DFT results

Formula	Space group	Case	Method	Remark	Result
AlBN<sub>2</sub>	P3m1, No. 156	(11-20)-oriented surface, 10.0 Å film	PET-OMAD-S+D3(BJ) (machine-learned potential)	-	E<sub>surf</sub> 1.38 J/m2
Li3Cd	Fm-3m	(110) surface, 9.3 Å film	PBE+D3	-	theoretical energy gap 0.00 eV
GaAlS<sub>3</sub>	C2/m, No. 12	(010)-oriented surface, 5.4 Å film	PBEsol	doubtful: the cells may differ in a second way, such as a distortion that only some of them made, so their differences needn't come from the stated change	VBM depth below vacuum 6.01 eV
ordered Zr<sub>0.25</sub>Ti<sub>0.75</sub>Ga<sub>0.25</sub>Al<sub>0.75</sub>	Pm, No. 6	-	AM05	-	electronic density of states near the Fermi level (within about 0.4 eV) 0.839 states/eV per atom
ordered Hf<sub>0.5</sub>Ti<sub>0.5</sub>Ge<sub>0.5</sub>Si<sub>1.5</sub>	C2, No. 5	(100)-oriented surface, 8.6 Å film	r2SCAN	-	electronic density of states near the Fermi level (within about 0.2 eV) 0.416 states/eV per atom
NiSi<sub>2</sub> (nickel disilicide)	Fm-3m, No. 225	(111)-oriented surface, 15.6 Å film	PBEsol	-	E<sub>surf</sub> 1.21 J/m2
Ru<sub>9</sub>Hg<sub>3</sub>B<sub>2</sub>C	P-3m1, No. 164	-	AM05	-	electronic density of states near the Fermi level (within about 0.4 eV) 1.258 states/eV per atom; degree of spin polarisation around E<sub>F</sub> -2.44 %; maximum spin magnetic moment on a single atom 0.095 Bohr magnetons
Fe2RhCo	P4/mmm	-	PBEsol	-	net spin moment 2.14 μB per atom
γ-TiCu	P4/nmm	(101) surface, 13.8 Å film	PBE	-	E<sub>surf</sub> 2.15 J/m2
HfTaNbC3	P-3m1	Zr substituting for Hf, 1 in 6	LDA	doubtful: it includes the strain energy of another functional's geometry	ΔE<sub>sub</sub> 0.16 eV
Fe<sub>2</sub>CoNi<sub>3</sub>B<sub>6</sub>	Amm2, No. 38	copper substituting for nickel (site 2 of 2), 1 in 6	PBEsol	-	lattice parameter a 2.991 Å; b-axis length 8.604 Å; unit-cell parameter c 7.282 Å; mean dopant-site bond length (CN = 7) 2.168 Å; volumetric strain based on volume per atom 0.791 %
W4Mo	Fmmm	(010) surface, 6.7 Å film	EAM (force field)	-	E<sub>surf</sub> 2.49 J/m2
MoSi<sub>2</sub>C<sub>3</sub>	P3m1, No. 156	nitrogen substituting for carbon (site 1 of 6), 1 in 24	PET-MAD-S 1.6 (machine-learned potential)	-	ΔE<sub>sub</sub> -1.62 eV
Cr	-	(001) film, about 10 Å thick	r2SCAN	doubtful	electronic density of states near the Fermi level (within about 0.2 eV) 1.218 states/eV per atom
Sc<sub>3</sub>InGa<sub>2</sub>N<sub>6</sub>	Cm, No. 8	neutral indium-on-scandium antisite (site 2 of 3), 24-atom cell	PBEsol	-	mean outward relaxation of the nearest neighbours around the defect 0.046 Å; maximum change in position of a host atom 0.064 Å
InSb (indium(III) antimonide)	-	neutral antimony vacancy, 32-atom cell, In-rich	r2SCAN	-	E<sub>f</sub> 2.46 eV